Computed values

[hybrid DFT (HSE06)] Pt3Cu2Ge [Cmmm, No. 65]: elastic Debye temperature = 278.2 K
[DFT-PBEsol] TiMoPtAl5 [Pmm2, No. 25]: elastic Debye temperature = 469.0 K
[DFT-PBEsol] lanthanum silver oxysulfide (LaAgOS) [Cmme, No. 67]: elastic Debye temperature = 248.2 K
[hybrid DFT (HSE06)] PbSb2SnO6 [R3, No. 146]: elastic Debye temperature = 201.9 K
[DFT-PBEsol] Sn2GeSe3 [P3m1] (remark: doubtful): elastic Debye temperature = 162.3 K
[DFT-PBEsol] magnesium tin nitride (MgSnN2) [I-42d, No. 122]: elastic Debye temperature = 470.1 K
[DFT-PBEsol] TaHfV2N4 [Pmm2]: elastic Debye temperature = 675.1 K
[DFT-PBEsol] HfMoTi2Si4 [Pm]: elastic Debye temperature = 513.7 K
[DFT-PBEsol] InGa2SbAs2 [Cm, No. 8]: elastic Debye temperature = 270.1 K
[DFT-PBEsol] Rb2AuCuS2 [C2/m, No. 12]: elastic Debye temperature = 136.8 K
[DFT-PBEsol] calcium scandate (CaSc2O4) [P21/m, No. 11]: elastic Debye temperature = 477.4 K
[DFT-PBEsol] Al3PO7 [R3m, No. 160]: elastic Debye temperature = 789.4 K
[DFT-PBEsol] Sr3Ti2ZrO9 [P-3m1, No. 164]: elastic Debye temperature = 635.5 K
[PBEsol+SOC] TaIr [P4/mmm]: elastic Debye temperature = 327.5 K
[DFT-PBEsol] NaBaSeF [P4/nmm, No. 129]: elastic Debye temperature = 249.6 K
[DFT-PBEsol] Cu2SnSiAs4 [I-42m, No. 121]: elastic Debye temperature = 257.5 K